Computed values

HSE06@PBE gives a sheet of NaNbCl6 (P21/c) (1 layer) a calculated bandgap energy of 3.9 eV.
Experiment gives SrTaNO2 (I4/mcm) a band gap of 2.1 eV. HSE06 hybrid DFT gives monoclinic SrTaNO$_{2}$ (C2/m, monoclinic) a calculated width of the largest electronic gap close to E$_{F}$ of 2.249 eV and a calculated energy gap between occupied and unoccupied states of 2.249 eV.